r2SCAN+rVV10 run on F-covered amorphous SiO2 (4.1 F atoms/nm²), ligand transfer F* + AlCl2(CH3) → Cl* + AlFCl(CH3), which hands Cl to a top Si atom (originally bonded to 3 O and 1 F), 1.45 nm² cell (remark: this method missed its lab check on barriers; a higher saddle may lie on the way; one patch of a glass that a learned potential made; the surface is metastable, as it has a lower form) finished: E(TS) − E(adsorbed state) = 1.02 eV, ΔETS (relative to the separated reactants) = 0.17 eV, reverse barrier from the adsorbed products = 0.93 eV, effective barrier including desorption, defined as the largest rise from any state to a later state = 1.19 eV
rev-vdW-DF2//r2SCAN+rVV10 run on otherwise H-covered Ge(001)-2×1, reaction GeH2* → Ge* + H2(g) (elimination from an adsorbed fragment; the group's H leaves with one of its own H atoms) bridging the two atoms of one dimer (Ge and Ge), 2.56 nm² cell (remark: not checked against measurements; the surface rearranged as it relaxed) finished: activation energy = 0.92 eV, reverse barrier from the adsorbed products = 0.64 eV